Crystal & Space group & Theory & Magnetic moment [μB/atom] \\
\hline
YCuTeSe & #62 & r2SCAN meta-GGA & 0.00 \\